DFT results

Calculations on Ca2LaTaO6 in R-3 ((0001) biaxial strain, ε = -1.6%) with r2SCAN+rVV10 yield an elastic strain energy of 7.488 meV atom⁻¹ and an average in-plane stress (σxx + σyy)/2 (tensile > 0) of -5.282 GPa. Calculations on Y2Cl2I3Br in P1 with HSE06+D3(BJ) (remark: doubtful) yield a CBM effective mass of 1.04 m_e. Calculations on Pt2AgAu5 in I4/mmm with PBEsol+SOC yield a D(E) averaged from about 0.4 eV below to about 0.4 eV above EF of 0.480 states/eV per atom. With DFT (r2SCAN), we obtain for HfPd5Zn in P4/mmm (on the lattice of NbPd5Zn) a basal-plane ρe-ph at 300 K of 9.619 μΩ·cm, a phonon resistivity ρph parallel to c at T = 300 K of 11.53 μΩ·cm, an electron-phonon coupling strength λ of 0.208 and an electron mean free path (EMFP) at 300 K of 16.76 nm. Calculations on Ta2GaC MAX phase in P63/mmc with DFT-LDA yield a volume of 13.7 Å³ per atom. With DFT (PBEsol), we obtain for Mg3Al in Pm-3m (remark: doubtful) an average vF of 10.13 10⁵ m/s. With DFT-LDA, we obtain for YIr2Sn in I4/mmm a volume of 17.5 Å³ per atom. With vdW-DF-cx, we obtain for HfZrCSe in R3m an E_f of -1.31 eV/atom. Calculations on MgZn5SSe5 in Pm with DFT (r2SCAN) yield a frequency of the lowest Γ-point optical mode (negative values denote imaginary frequencies) of 49.50 cm^-1, an average high-frequency dielectric constant of 5.854 and a directionally averaged long-wavelength refractive index of 2.420. With DFT (PBEsol), we obtain for CdZn2O3 in P3m1 a volume of 13.1 Å³ per atom. Calculations on RbCsZn2As2 in P-3m1 with SevenNet-l3i5 (machine-learned potential) yield an E_f of -0.46 eV/atom. Calculations on TiCoRhCu in F-43m with DFT (PBEsol) yield a magnetic moment of 0.13 μB per atom. With DFT (r2SCAN), we obtain for VAs2 (vanadium diarsenide) in P6422 a D(E) averaged from about 0.2 eV below to about 0.2 eV above EF of 0.684 states/eV per atom. Calculations on ScLaPt2Al2 in P-3m1 with HISS yield a D(E) averaged from about 0.2 eV below to about 0.2 eV above EF of 0.474 states/eV per atom. Calculations on ScTa2 in Fd-3m with PET-MAD-S 1.6 (machine-learned potential) yield an E_f of 0.06 eV/atom. Calculations on Na2SnTeO6 in R3 (+2% uniaxial strain along [0001], other dimensions held) with HSE06+BSE yield a lowest direct exciton binding energy of 0.876 eV and a n(589 nm) with excitonic effects of 1.903.